Simulation summary

Crystal & Symmetry & Case & Functional & Remark & Result \\
\hline
InGaZnO$_{4}$ (amorphous) & - & O atom (bonded to 2 In and 2 Zn; 2.98 Å from the defect) at interstitial H (charge -1; as H on metal; nearest metals In at 1.9 Å, Zn at 2.1 Å, Ga at 2.1 Å, Zn at 2.3 Å and In at 3.1 Å) & LAK on r²SCAN geometries & such values missed their lab check; a learned potential made the glass; usually not the lowest form at this charge & ¹⁷O QCC (C_Q) 1.80 MHz \\
methylated amorphous SiO$_{2}$ as a model for SiOCH, with 2.8 Si–CH$_{3}$ nm⁻² and 1.4 OH nm⁻² & - & GeH4 adsorbed, supercell area 1.45 nm², p$_{gas}$ = 10 Pa & transition-state theory on r²SCAN+rVV10 & not checked against measurements; one patch of a glass that a learned potential made; the slab may have a lower form & log₁₀ of the equilibrium fractional surface coverage of the undissociated molecule at 250 °C, reactions excluded -7.7 \\
In-Ga-Zn oxide (amorphous, 3:1:1 metal atomic ratio) & - & In atom (bonded to 5 O; 2.92 Å from the defect) at an O vacancy holding two H (charge +2; as one H on metal and a hydroxyl; the missing O was bonded to 1 In and 3 Zn; nearest metals In at 2.0 Å, Zn at 2.1 Å, Zn at 2.3 Å, Zn at 2.8 Å and Zn at 3.1 Å) & r2SCAN meta-GGA & not checked against measurements; a learned potential made the glass; without the cell's charged background, about 0.2 eV higher per unit of positive charge; with the core hole its sign may differ & initial-state In 1s binding energy relative to the average for indium in the defect-free film 0.25 eV; In 1s BE shift (initial state only, same atom, defective minus pristine) 0.08 eV \\
free-standing h-BN monolayer with an In adatom & - & - & HSE06 hybrid DFT & lacks dispersion, which matters here; such sites, shapes and spins missed their lab check & distance from In to the nearest N atom, charge state q = 0 3.32 Å; Bader charge of the In atom in charge state 0 0.05 e; distance from In to the nearest N atom, charge state q = -1 3.45 Å; Bader charge of the In atom in charge state -1 -0.72 e \\
anatase O$_{2}$Ti & I4$_{1}$/amd & substitutional nitrogen on the oxygen site complexed with hydrogen at an interstitial site, charge +1, spin 1/2, about Cs symmetry, nucleus: O with 3 Ti at 1.94 to 1.96 Å, 2.9 Å from the atom with the most spin, mean of 2 alike & r²SCAN on HSE06 geometries & this charge is never the stable one & electric quadrupole interaction constant eQV_zz/h of O-17 -1.08 MHz; site spin magnetisation (Voronoi-cell integration) 0.031 electrons \\
P42/nmc tetragonal HfO$_{2}$, Al on 6.25% of cation sites, compensating O vacancies on 1.56% of O sites & - & epitaxially strained to the (111) plane of the polar phase at +2% biaxial strain, in its own lowest-energy orientation, single Hf$_{30}$Al$_{2}$O$_{63}$ SQS & DFT (PBEsol) & not checked against measurements; the tetragonal cell is distorted, and is tetragonal only on average & mean optical dielectric constant 4.98 \\
F-atom loss on electron ionization of gaseous RhF$_{2}$(OH) (products: RhF(OH)⁺ + F + 2 e⁻) & - & - & r²SCAN-D4//ωB97X-D3(BJ) & not checked against measurements & thermodynamic threshold energy at 0 K 13.17 eV \\
gaseous Ru(C2H4)(CO)2⁺ & - & doublet, cation of: dicarbonyl(ethylene)ruthenium & ωB97X-D3(BJ) & - & Hirshfeld atomic charge of Ru 0.55 e; Hirshfeld charge of the ethene ligand 0.23 e; lowest Hirshfeld charge on any carbonyl ligand 0.09 e; highest q$_{Hirshfeld}$ among the carbonyl ligands 0.14 e; spin population (Hirshfeld) of the ruthenium atom 0.97; Hirshfeld spin population on the ethylene ligand 0.02 \\
gas-phase ion-pair formation e⁻ + SiHMe(OEt)2 → SiH(OEt)2⁺ + CH3⁻ + e⁻ & - & - & CCSD(T)//ωB97X-D3(BJ) & not checked against measurements & thermodynamic threshold energy at 0 K 10.15 eV \\
Y2Pt & Pnma & r2SCAN structure, axes b < a < c & PBEsol + Boltzmann transport with a constant mean free path & not checked against measurements & three-axis average of the transverse orbital MR at a field-mean free path product of 100 T nm 2.8 %; three-axis average of the transverse orbital MR at a field-mean free path product of 1000 T nm 56 %; longitudinal orbital magnetoresistance Δρ/ρ at Bℓ = 100 T nm, averaged over three axes 1.2 %; longitudinal orbital magnetoresistance Δρ/ρ at Bℓ = 1000 T nm, averaged over three axes 19 % \\
cubic Cu & Fm$\bar{3}$m & compression ∥ [100], all other σ$_{ij}$ = 0 & r2SCAN meta-GGA & - & minimum phonon frequency over q-points commensurate with a small supercell at a compressive strain of 7% (excluding acoustic modes at Γ, imaginary given as negative) 2.53 THz \\
antipolar o-ZrO$_{2}$ (201) film (Pbca, freestanding, 7 cation layers thick) & - & indices defined for lattice constants 10.1, 5.3, 5.1 Å, nothing adsorbed & r²SCAN+rVV10 & not checked against measurements & average bond length in cation layer 1 from the surface (averaged over both surfaces) 2.058 Å; average bond length in cation layer 2 from the surface (averaged over both surfaces) 2.137 Å; average bond length in cation layer 3 from the surface (averaged over both surfaces) 2.165 Å; average bond length in cation layer 4 from the surface (averaged over both surfaces) 2.175 Å \\
In-Ga-Zn oxide (amorphous, 3:1:2 metal atomic ratio) & - & O atom (bonded to 2 In and 1 Ga at 1.90 to 2.20 Å), quenched, defect-free, sample ID 2 & HSE06 on r²SCAN geometries & such values missed their lab check; a learned potential made the glass & ¹⁷O QCC (C_Q) 5.39 MHz \\
bond-breaking step that turns adsorbed CH$_{2}$CCHCCH into adsorbed CHCCHCCH plus hydrogen adatom on Al/Co-terminated CoAl(110) & - & - & rev-vdW-DF2 & - & C-H bond length in the transition state (breaking bond) 1.57 Å; ν‡ (magnitude of the imaginary frequency, fixed slab) 766 1/cm; transition-state net Bader charge of the adsorbate -2.16 e; ZPE difference between transition state and initial state -0.14 eV \\
SiGe (F-43m) with Al replacing 0.926% of the Ge atoms (2.2×10²⁰ cm⁻³) & - & ordered alloy, periodically repeated neutral dopants, lattice constants fixed at the undoped r2SCAN values, no SOC & TASK on r²SCAN geometries & the same calculation in HSE06 missed its lab check & hole effective mass from the plasma frequency 0.268 m_e; bare free-carrier plasmon energy 1.06 eV \\
a Ga dangling bond (backed by three N) near the interface of SiO2 on the polar faces of GaN & - & 0.7 Å into the GaN from interface 1, the Ga face, (0001), of GaN against SiO2, total charge 0, reaction: among the atoms of Ga• + HCl, a step that breaks O-H and forms Ga-Cl & r2SCAN meta-GGA & one path at one site in one model; a more direct path may be much lower; a doubtful saddle; no saddle lies above both ends; the products have a lower arrangement; not checked against measurements & E$_{a}$,rev 0.00 eV \\